MgAgZn2 in Fm-3m
functional: PET-OMat-S (machine-learned potential)
energy of formation: -0.1 eV per atom

TiSn₂SiO₈ in P3m1, no. 156
functional: AM05
mean electron mass: 0.73 electron masses